DFT results

At the revPBE level, Hf replacing Y (Hf_Y) in YAlO3 (yttrium aluminum oxide) in R32, no. 155 (1/8 substitution) shows a net spin magnetic moment per cell of 1 μB and a maximum local spin moment of 0.375 μB.

According to r²SCAN, the Co-Cu-Sn compound CoCuSn2 in P-3m1, no. 164 has an electronic DOS in a window of about ±0.2 eV centered on the Fermi energy of 0.601 states/eV per atom.

At the GGA-PBE level, Sr2ZrTiO6 (strontium zirconium titanium oxide) in I4/m, no. 87 (remark: doubtful: it includes the strain energy of another functional's geometry) shows a ΔE_f of -3.19 eV atom⁻¹.

At the r2SCAN+D4 level, Cd2MgHgS2Te2 in Cm, no. 8 (remark: doubtful: it includes the strain energy of another functional's geometry) shows a ΔE_mix vs. P3m1 CdHgSTe and P3m1 CdMgSTe of -12.00 meV/atom.

According to r2SCAN+D3(BJ), an atomically thin sheet of InSbSeTe2 in R3m, no. 160 (thickness of 3 layers) (remark: doubtful) has an E_vac − E_VBM of 5.29 eV.

According to GGA-PBEsol, HfTiSi2 (hafnium titanium silicide) in P2_1/m, no. 11 has an electronic DOS in a window of about ±0.2 eV centered on the Fermi energy of 0.291 states/eV per atom.

According to SevenNet-l3i5 (machine-learned potential), the CuPt-ordered InGaSb2 (11-20) surface (film thickness 11.2 Å) has a specific surface energy of 0.31 J/m².

According to DFT-LDA, a neutral vacant Mo site (Va_Mo) in molybdenite (MoS2) in P6_3/mmc, no. 194 (+1% biaxial strain in the (0001) plane, 24-atom supercell) (remark: doubtful: the moment doesn't fit the electron count, so bands are partly filled on this k-mesh) has a net spin magnetic moment per cell of 1.52 μB and a maximum local spin moment of 0.207 μB.

According to PBE0@PBE, Ga3PO7 in R3m, no. 160 has a calculated widest band gap in the vicinity of the Fermi level of 6.337 eV and a calculated HOMO-LUMO gap of 6.337 eV.

At the SCAN level, a neutral vacant Ba site (Va_Ba) in BaAg2SnSe4 (barium silver tin selenide) in I222, no. 23 (32 atoms per supercell, pure elements as reference) (remark: doubtful: it includes the strain energy of another functional's geometry) shows an E_form of 6.20 eV.

At the PBE+D4 level, an atomically thin sheet of InGaSSe in R3m, no. 160 (1-layer) shows a calculated electronic band gap of 1.37 eV.

According to DFT-LDA, GeSi3C3Sn in P3m1, no. 156 has a ΔE_f of 0.38 eV atom⁻¹.

At the rev-vdW-DF2 level, a (001) slab of YP (yttrium phosphide) in Fm-3m, no. 225 (film thickness 8.4 Å) shows an E_vac − E_F of 4.09 eV.

According to MACE-MPA-0 (machine-learned potential), Mo replacing Ta (Mo_Ta) in Ta2VC3 (tantalum vanadium carbide) in C2/m, no. 12 (1/10 substitution) has a substitution energy of 1.26 eV.

According to r2SCAN+D4, a (010) slab of Li3Al2GaO6 (lithium aluminum gallium oxide) in C2/m, no. 12 (film thickness 4.3 Å) has an EA of 2.57 eV.

At the GGA-PBE level, a (010) slab of LiCoF4 (lithium cobalt fluoride) in P2_1/c, no. 14 (film thickness 7.2 Å) (remark: not the ground state) shows an EA of 7.33 eV.

At the PBE+D3(BJ) level, Bi2Sb2STe5 in Pm, no. 6 shows an average layer-to-layer distance of 9.978 Å.

At the PBE+U level, La3FeO6 (lanthanum iron oxide) in R3, no. 146 shows a maximum local spin moment of 4.168 μB.

At the GGA-PBE level, a (010) slab of VO2 (vanadium oxide) in Pnma, no. 62 (film thickness 3.9 Å) shows a mean nearest-neighbor separation of 1.787 Å, an extent of the slab's atomic coordinates along the surface normal of 2.348 Å and a smallest interatomic separation of 1.778 Å.

According to GGA-PBE, the (11-20) surface of InAlBi2 in R-3m (6.4 Å film) has an electronic DOS in a window of about ±0.2 eV centered on the Fermi energy of 0.760 states/eV per atom.

According to GGA-PBE, the (001) surface of beta-ZrSi in Cmcm (17.0 Å film) has a mean nearest-neighbor separation of 2.584 Å, an extent of the slab's atomic coordinates along the surface normal of 15.23 Å and a smallest interatomic separation of 2.432 Å.

According to HSE06@PBE, a sheet of Sn3S2Se4 in C2/m (2 layers) has a calculated electronic band gap of 1.30 eV.

According to GGA-PBEsol, the Ga3Al2AsSb4 (100) surface in Imm2, no. 44 (film thickness 8.6 Å) has an EA of 4.21 eV.

At the GLLB-SC level, NaLiO8Cl2 in Amm2, no. 38 shows a calculated direct gap E_g,dir of 9.671 eV.